Simulation summary

1. substrate-free HfO2 film with a thickness of 2 cation layers, cut parallel to the (001) plane of the polar Pca21 crystal, polar c axis, 1×2 supercell, 1 O²⁻ added to the positive surface and as many removed from the negative surface per 52 Å² cell, surfaces labeled by the as-cut polarization: r2SCAN+rVV10 (remark: not checked against measurements; the film left that phase as it relaxed, and what it became depends on the search) half the slab's total excess 2D stress along the 5.01 Å lattice vector (tensile positive) -0.65 N/m, excess in-plane normal force per unit width per face perpendicular to the 5.01 Å cell edge (positive in tension) 0.81 N/m, per-face excess shear stress magnitude along the 5.01 Å cell vector 2.15 N/m